Computed values

- h-boron nitride, Si_B-Va_N pair, charge state +1, total spin S = 1/2, near-C2 symmetry, experimental lattice constants: HSE06 total net spin on boron atoms 0.67 electrons, total net spin on nitrogen atoms 0.16 electrons, total net spin on silicon atoms 0.17 electrons